[PET-OMAD-S (machine-learned potential)] molybdenum diboride [No. 194]: VRH shear modulus G = 200.4 GPa, E_VRH = 482.6 GPa, elastic stiffness coefficient c11 = 480.4 GPa, elastic stiffness coefficient c12 = 161.8 GPa, elastic stiffness coefficient c13 = 104.5 GPa, elastic stiffness coefficient c33 = 777.4 GPa; vs observed: MoB2 (phase not stated): Young's modulus 569 GPa
[GGA-PBE] Li2MnCoAs2 [No. 115], (001) slab, 6.2 Å thick layer (remark: doubtful): density of states within about 0.2 eV of the Fermi energy = 0.543 states/eV per atom, electron spin polarization in an energy window around EF = -6.77 %, highest spin moment of any atom = 2.450 μ_B
[MACE-MPA-0 (machine-learned potential)] CsRbI2 [No. 166], (11-20) slab, 10.8 Å thick layer: surface energy per unit area = 0.18 J/m²
[GGA-PBEsol] InAlN2 [No. 156], (11-20) slab, 6.6 Å thick layer: surface energy per unit area = 1.54 J/m²
[GGA-PBE] Sn5Si9 [No. 8], point defect B(Si) (site 4 of 9), 1 of 27 replaced: density of states within about 0.4 eV of the Fermi energy = 0.095 states/eV per atom
[GGA-PBE] RbKCl2 [No. 123], point defect Sr(Rb), 25% Sr doping: length of lattice vector a = 4.034 Å, unit-cell parameter c = 16.04 Å, avg. dopant–NN distance (8 neighbors) = 3.482 Å, ΔV_atom/V_atom = 8.324 %
[MACE-MPA-0 (machine-learned potential)] Mg2ZnSi3N6 [No. 8], (010) slab, 4.6 Å thick layer: surface energy per unit area = 1.41 J/m²
[HSEsol] Sb2SeTe2 [No. 166], freestanding sheet, 3 layers thick (remark: doubtful): electron affinity = 4.28 eV
[GGA-PBEsol] CdHgS2 [No. 156]: length of lattice vector a = 4.149 Å, unit-cell parameter c = 6.745 Å
[HSE] SnPtSe4, freestanding sheet: calculated VBM–CBM gap = 1.59 eV
[DFT-LDA] GeSi2N4 [No. 11], point defect O(N) (site 2 of 4), 1 of 16 replaced: ΔE_sub = 0.61 eV
[r²SCAN] TiSn3S7Se, freestanding sheet: E_vac − E_VBM = 6.80 eV
[r2SCAN+D3(BJ)] MoW3Te8 [No. 6], point defect Br(Te) (site 7 of 8), 6.25% Br doping: length of lattice vector a = 6.258 Å, b lattice parameter = 3.498 Å, unit-cell parameter c = 14.26 Å, avg. dopant–NN distance (3 neighbors) = 2.797 Å, ΔV_atom/V_atom = -0.062 %
[GGA-PBE] InGa4As5 [No. 8], point defect Be(Ga) (site 3 of 4), 1 of 12 replaced: length of lattice vector a = 7.088 Å, b lattice parameter = 4.093 Å, unit-cell parameter c = 16.92 Å, avg. dopant–NN distance (4 neighbors) = 2.316 Å, ΔV_atom/V_atom = -2.781 %
[HSE] rhombohedral cesium germanium bromide: calculated widest band gap in the vicinity of the Fermi level = 1.115 eV, calculated energy gap between occupied and unoccupied states = 1.115 eV
[GGA-PBEsol] CdHgTe2 [R3m], (11-20) surface, 6.9 Å film: E_vac − E_VBM = 5.06 eV